Crystal, Method, Relaxation energy of the first electron [eV], Optical depth of the first electron [eV], Correlation energy U [eV]
4-fold vacancy next to a single Si atom in polar HfO₂ (Δμ(O) = −1.5 eV), "VASP (PBEsol, Makov-Payne)", 1.25, 2.61, -0.504